DFT results

Mo5C2 (molybdenum carbide) [C2/c] | DFT-r2SCAN | formation energy: -0.1 eV per atom
Zr2Rh5In [Pbam] | DFT-r2SCAN | formation energy: -0.8 eV per atom